| crystal | method | formation energy of a 5 nm particle, from slabs that a learned potential relaxed and DFT didn't [eV per atom] |
|---|---|---|
| ThCr2Si2-type BaZn2As2 | r2SCAN, with faces that a learned potential relaxed and DFT didn't | -0.689 |